Simulation summary

Within r2SCAN meta-GGA, P replacing Ni at the coincident-site interface formed by Si-terminated NiSi2(111) and Si-terminated 3C-SiC(111) (solute replacing the most open Ni atom, one per 1.13 nm², 9:13 surface-cell coincidence, 13.9° rotation, strain on SiC 2.9% and 2.9%) (remark: not checked against measurements; an idealized interface, with no sites tried inside the SiC) is found to have an E_seg vs. substitutional solute in bulk NiSi2 (E_seg < 0: segregation favored) of -0.70 eV.
Within PBEsol on r²SCAN geometries, the recoil ejection of HfCl from the surface of Cl-substituted a-HfO2 that started with 6.7 OH per nm², with 6.7 Cl per nm² replacing OH (kick along the outward surface normal applied to HfCl as a unit, bridging ligands included, 3 Hf-O, 3 Hf-Cl and 1 Cl-Hf surface bonds, Hf 3.66 Å beneath the topmost atom, 1.19 nm² supercell, T = 0 K) (remark: not checked against measurements; a learned potential made the glass) is found to have a rigid separation energy of neutral HfCl from the surface (no atoms relaxed) of 18.96 eV.
An O atom (bonded to 2 Ga and 2 Zn; to 2 Ga and 1 Zn without the defect; 3.93 Å from the defect) at interstitial H (charge -1; as a hydroxyl; nearest metals Ga at 2.4 Å, Zn at 2.5 Å, Zn at 2.5 Å, Zn at 2.7 Å and Zn at 2.7 Å) in amorphous Ga-Zn-O with Ga:Zn = 1:2 was studied in r2SCAN meta-GGA (remark: such values missed their lab check; a learned potential made the glass; metals trap two of the electrons, and in HSE06 such forms are almost never as stable as charge +1; includes a lasting rearrangement of the glass), where its ¹⁷O C_Q equals 2.99 MHz and its electric-field-gradient (EFG) asymmetry η equals 0.58.
Within PBEsol ΔSCF on r²SCAN+rVV10 geometries, a surface Rh atom (bonded to H and 9 Rh, and to C of the adsorbate; 0.3 Å above the adsorbate-free surface's top heavy atom) beside the adsorbed product of the step C5H5* → C5H4* + H* (earlier: Cp is adsorbed alone) on bare Rh(111) (coverage 1.01 per nm²) (remark: its lab check passed, but had no case like this; the product may have lower forms) is found to have a Rh 3d5/2 core-level binding energy (CLBE, Fermi-level reference, aligned to one measured peak) of 307.17 eV and a Rh 3d5/2 core-level shift with respect to the substrate line of -0.05 eV.